Computed values

r2SCAN with HSE06's shift run on (SiO2)0.667(B2O3)0.167(P2O5)0.167 glass (remark: a learned potential made the glass) finished: calculated optical gap E_opt from Tauc extrapolation = 7.73 eV, RI at 633 nm = 1.473